transfer of one hydrogen atom from (CH3)2NNH2* to the surface, leaving CH3N(CH2)NH2*, on Ir(111) initially covered with 1.9 EtCp groups/nm², A = 1.61 nm²; harmonic transition-state theory on RPBE//rev-vdW-DF2 (remark: any barrier to entering the layer is left out; may be too fast, as any rise to the separated fragments isn't counted); log10 of the reactive uptake coefficient at 300 °C, excluding site blocking by the layer -10.9
the reaction H2* → 2 H* on Al-terminated γ-TiAl(110) precovered with 10.2 CH3 per nm², 1.37 nm² cell; harmonic transition-state theory on rev-vdW-DF2 (remark: this method missed its lab check on clean surfaces' barriers; the layer has a lower arrangement that the search missed; the surface itself rearranges; counts from the reactant's rearranged layer; may include a further rebuilding of the surface); log10 of the reactive uptake coefficient at 300 °C, excluding site blocking by the layer -12.3
Al(C2H5)3* dissociation to Al(C2H5)2* and C2H5* on the Al-terminated Al3Ta(110) surface at a precoverage of 17.9 Ta nm⁻², A = 1.4 nm²; harmonic transition-state theory on r2SCAN+rVV10//rev-vdW-DF2 (remark: the same calculation in rev-vdW-DF2 missed its lab check on clean surfaces' barriers; no saddle, as the path falls straight to the products; may be too fast, as any rise to the separated fragments isn't counted); reactive sticking coefficient at 300 °C (log10) 0.0
reaction MoH2Cp2* → MoH2(Cp)* + (Cp)* on Mo(321) precovered with 1.8 (Cp) per nm², A = 1.67 nm²; harmonic transition-state theory on r2SCAN+rVV10//rev-vdW-DF2 (remark: the same calculation in rev-vdW-DF2 missed its lab check on clean surfaces' barriers; the barrier may be far too high, as the path may not begin at the reactant's lowest pose; any barrier to entering the layer is left out; may be too fast, as any rise to the separated fragments isn't counted); log10 of the reactive uptake coefficient at 300 °C, excluding site blocking by the layer 0.0
reaction Ni(CH2CHCH2)(Cp)* → Ni(CH2CHCH2)* + (Cp)* on Ni/Si-terminated NiSi(111) precovered with 7.8 Ni per nm², A = 1.16 nm²; harmonic transition-state theory on r2SCAN+rVV10//rev-vdW-DF2 (remark: the same calculation in rev-vdW-DF2 missed its lab check on clean surfaces' barriers; only an estimate, as no saddle converged; may be too fast, as any rise to the separated fragments isn't counted); reactive sticking coefficient at 300 °C (log10) 0.0
the reaction SiH2I2* → SiH2I* + I* on Ni-terminated δ-Ni2Si(100) (axes b < a < c) precovered with 5.7 I per nm², 1.05 nm² cell; harmonic transition-state theory on rev-vdW-DF2 (remark: this method missed its lab check on clean surfaces' barriers; a lower path, on which other bonds change too, may exist); log10 of the reactive uptake coefficient at 300 °C, excluding site blocking by the layer -2.9
elementary step SiH2I2* → SiH2I* + I* on the Pt-precovered (17.7 per nm²) Si-terminated PtSi(011) surface, axes b < a < c, A = 1.58 nm²; harmonic transition-state theory on rev-vdW-DF2 (remark: this method missed its lab check on clean surfaces' barriers; the saddle is mainly another motion than the bond's breaking; further bonds break past the saddle); reactive sticking coefficient at 300 °C (log10) 0.0
elementary step MoO2Br2* → MoOBr2* + O* on the Si termination of Mo3Si(110) at 5.9 nm⁻² I precoverage, A = 1.35 nm²; harmonic transition-state theory on RPBE//rev-vdW-DF2 (remark: the layer rearranges into a higher form than its reference, and a lower one may exist; may be too fast, as any rise to the separated fragments isn't counted); log10 of the reactive uptake coefficient at 300 °C, excluding site blocking by the layer -25.6
reaction Co(iPr-amd)2* → Co(CH3CH(CH3)NC(CH2)NCH(CH3)CH3)(iPr-amd)* + H* on Si-terminated CoSi2(111) precovered with 4.0 I per nm², 1.49 nm² cell, iPr-amd: N,N'-diisopropylacetamidinate; harmonic transition-state theory on rev-vdW-DF2 (remark: this method missed its lab check on clean surfaces' barriers; any barrier to entering the layer is left out; may be too fast, as any rise to the separated fragments isn't counted); log10 of the reactive uptake coefficient at 300 °C, excluding site blocking by the layer -8.0
the reaction Ru(cymene)(chd)* → Ru(cymene)* + chd* on Ru(10-15) precovered with 11.8 H per nm², 1.69 nm² cell, chd: 1,3-cyclohexadiene, cymene: p-cymene; harmonic transition-state theory on r2SCAN+rVV10//rev-vdW-DF2 (remark: the same calculation in rev-vdW-DF2 missed its lab check on clean surfaces' barriers; the barrier may be far too high, as the path may not begin at the reactant's lowest pose; may be too fast, as any rise to the separated fragments isn't counted); log10 of the reactive uptake coefficient at 300 °C, excluding site blocking by the layer 0.0
reaction Ti(N(CH3)2)2Cl2* → Ti(N(CH3)2)2Cl* + Cl* on Al-terminated Al3Ti(110) precovered with 7.1 CH3 per nm², A = 1.4 nm²; harmonic transition-state theory on RPBE//rev-vdW-DF2 (remark: the layer has a lower arrangement that the search missed; the layer rearranges into a higher form than its reference, and a lower one may exist; the search may have missed a lower arrangement of the layer; the layer is metastable; any barrier to entering the layer is left out; only an estimate, as no saddle converged; may be too fast, as any rise to the separated fragments isn't counted); log10 of the reactive uptake coefficient at 300 °C, excluding site blocking by the layer -23.9
reaction Al(EtCp)Cl2* → Al(EtCp)Cl* + Cl* on Al-terminated NiAl(100); harmonic transition-state theory on optB88-vdW//rev-vdW-DF2 (remark: the same calculation in rev-vdW-DF2 missed its lab check on barriers); reactive sticking coefficient at 300 °C (log10) 0.0
reaction (CH3)2NNH2* → N(CH3)2* + NH2* on Rh(111) precovered with 2.5 Me-amd per nm², 1.57 nm² cell, Me-amd: N,N'-dimethylacetamidinate; harmonic transition-state theory on r2SCAN+rVV10//rev-vdW-DF2 (remark: the same calculation in rev-vdW-DF2 missed its lab check on clean surfaces' barriers; any barrier to entering the layer is left out; the slab's lower magnetic state isn't used; may be too fast, as any rise to the separated fragments isn't counted); log10 of the reactive uptake coefficient at 300 °C, excluding site blocking by the layer 0.0
the reaction Hf(N(CH3)2)3(Cp)* → Hf(cyclo[CCHCHCHCH])(N(CH3)2)3* + H* on Si-terminated HfSi(210) (axes b < c < a); harmonic transition-state theory on RPBE//rev-vdW-DF2; reactive sticking coefficient at 300 °C (log10) -22.1
the reaction Mo(PF3)6* → Mo(PF3)5* + PF3* on Si-terminated tetragonal MoSi2(112); harmonic transition-state theory on r2SCAN+rVV10//rev-vdW-DF2 (remark: the same calculation in rev-vdW-DF2 missed its lab check on barriers); reactive sticking coefficient at 300 °C (log10) -12.3
SiH3CH3* dissociation to CH3* and SiH3* on the Si-terminated TaSi2(10-12) surface at a precoverage of 6.5 I nm⁻², A = 1.53 nm²; harmonic transition-state theory on RPBE//rev-vdW-DF2 (remark: the barrier may be far too high, as the path may not begin at the reactant's lowest pose; the surface itself rearranges; the search may have missed a lower arrangement of the layer; only an estimate, as no saddle converged); log10 of the reactive uptake coefficient at 300 °C, excluding site blocking by the layer -31.9
the reaction AlCl3* → AlCl2* + Cl* on Al/Sc-terminated Al3Sc(111) precovered with 3.0 (Cp) per nm², 2.03 nm² cell; harmonic transition-state theory on optB88-vdW//rev-vdW-DF2 (remark: the same calculation in rev-vdW-DF2 missed its lab check on clean surfaces' barriers; the saddle has no imaginary mode on a rigid slab; the surface itself rearranges; may include a further rebuilding of the surface; may be too fast, as any rise to the separated fragments isn't counted); log10 of the reactive uptake coefficient at 300 °C, excluding site blocking by the layer 0.0
reaction Al(CH3CH(CH2)CH3)3* → Al(CH3CH(CH2)CH3)2* + CH3CH(CH2)CH3* on Al-terminated θ-CuAl2(001) precovered with 1.6 hfac per nm², 1.83 nm² cell, hfac: hexafluoroacetylacetonate; harmonic transition-state theory on rev-vdW-DF2 (remark: this method missed its lab check on clean surfaces' barriers; the barrier may be far too high, as the top wasn't joined to the reactant; no saddle, as the path falls straight to the products; may be too fast, as any rise to the separated fragments isn't counted); log10 of the reactive uptake coefficient at 300 °C, excluding site blocking by the layer -6.0
dissociation of SiH3Cl* into SiH3* and Cl* on the Si-terminated (112) surface of tetragonal WSi2 precovered with 8.0 Cl atoms/nm², A = 1.24 nm²; harmonic transition-state theory on rev-vdW-DF2 (remark: this method missed its lab check on clean surfaces' barriers; the layer has a lower arrangement that the search missed; the surface itself rearranges; may include a further rebuilding of the surface); log10 of the reactive uptake coefficient at 300 °C, excluding site blocking by the layer -20.2
reaction Al(CH3)2Cl* → Al(CH3)Cl* + CH3* on the Al/Rh termination of RhAl(110) precovered by Cl at 5.9 per nm², A = 1.01 nm²; harmonic transition-state theory on optB88-vdW//rev-vdW-DF2 (remark: the same calculation in rev-vdW-DF2 missed its lab check on clean surfaces' barriers; the barrier may be too high, as the path starts above the reactants' lowest state; the layer rearranges into a higher form than its reference, and a lower one may exist; may be too fast, as any rise to the separated fragments isn't counted); log10 of the reactive uptake coefficient at 300 °C, excluding site blocking by the layer -0.9
reaction SiH2I2* → SiH2I* + I* on Si-terminated IrSi(011) (axes b < a < c) precovered with 2.5 CH2CHCH2 per nm², A = 1.57 nm²; harmonic transition-state theory on RPBE//rev-vdW-DF2 (remark: any barrier to entering the layer is left out; the saddle is mainly another motion than the bond's breaking); log10 of the reactive uptake coefficient at 300 °C, excluding site blocking by the layer -22.2
Al(CH3)2Cl* → Al(CH3)Cl* + CH3* step on a mixed Al/Co-terminated CoAl(110) slab carrying 6.6 co-adsorbed CH3 per nm² beforehand, A = 0.91 nm²; harmonic transition-state theory on rev-vdW-DF2 (remark: this method missed its lab check on clean surfaces' barriers; the barrier may be too high, as the path starts above the reactants' lowest state; the saddle has no imaginary mode on a rigid slab; may be too fast, as any rise to the separated fragments isn't counted); log10 of the reactive uptake coefficient at 300 °C, excluding site blocking by the layer -10.7
elementary step ZnCl2* + * → ZnCl* + Cl* on W(110); harmonic transition-state theory on optB88-vdW//rev-vdW-DF2 (remark: the same calculation in rev-vdW-DF2 missed its lab check on barriers; no saddle was found on the path); reactive sticking coefficient at 300 °C (log10) 0.0
the reaction SiH3N(CH3)2* → SiH2N(CH3)2* + H* on Si-terminated C54-TiSi2(111) precovered with 13.2 F per nm², 1.36 nm² cell; harmonic transition-state theory on optB88-vdW//rev-vdW-DF2 (remark: the same calculation in rev-vdW-DF2 missed its lab check on clean surfaces' barriers; the layer has a lower arrangement that the search missed; the barrier may be too high, as the path starts above the reactants' lowest state; the surface itself rearranges; counts from the reactant's rearranged layer; the top may be too high, as its layer is in a higher form than the reactant's; the search may have missed a lower arrangement of the layer; may include a further rebuilding of the surface; the layer is metastable; any barrier to entering the layer is left out; may be too fast, as any rise to the separated fragments isn't counted); log10 of the reactive uptake coefficient at 300 °C, excluding site blocking by the layer -1.0